Crystal  Symmetry  System  Functional  Frequency of the lowest Γ-point optical mode (negative values denote imaginary frequencies) [cm^-1]
ordered GaAs0.5Sb0.5  P3m1  P = 8 GPa  GGA-PBEsol  21.99